crystal & space group & functional & remark & CBM effective mass [m0] \\
\hline
RbCa2Cl5 & Immm & SCAN+rVV10 & - & 0.90 \\
ordered Sn$_{0.25}$Ge$_{0.25}$Si$_{0.5}$O$_{2}$ & Immm, #71 & DFT-r2SCAN & - & 0.33 \\
Li2AcAlTe3S & #8 & DFT-r2SCAN & - & 0.50 \\
Y$_{2}$ZnGeN$_{4}$ & I$\bar{4}$, #82 & AM05 & - & 0.42 \\
Ba$_{2}$SrSb$_{2}$ & P$\bar{3}$m1, #164 & vdW-DF-cx & - & 0.18 \\
NaGeSb & R3m, #160 & MS1 & - & 0.24 \\
CsScTe$_{2}$ & P6$_{3}$/mmc, #194 & BEEF-vdW & - & 0.68 \\
Cs2Sb2STe2Se & P1 & DFT-HSE06 & - & 0.69 \\
calcium trisulfide (CaS$_{3}$) & Aea2, #41 & WC & - & 0.62 \\
AgHg$_{2}$AlSe$_{4}$ & I$\bar{4}$2m, #121 & DFT-r2SCAN & - & 0.06 \\
ordered Ga$_{0.5}$Al$_{0.5}$BAs$_{2}$ & Amm2, #38 & DFT-PBEsol & doubtful & 0.27 \\
Sr$_{4}$ZnCuO$_{6}$ & C2/m, #12 & TASK & doubtful & 3.06 \\
KLi$_{2}$CuO$_{2}$ & I4/mmm, #139 & DFT-PBEsol & doubtful & 0.84 \\
Ca$_{2}$LaBiO$_{6}$ & R$\bar{3}$, #148 & DFT-r2SCAN & doubtful & 0.96 \\
TaRuAs & F-43m & DFT-PBEsol & doubtful & 0.25 \\
NaAlI4 & I-4 & mBJ & - & 1.68 \\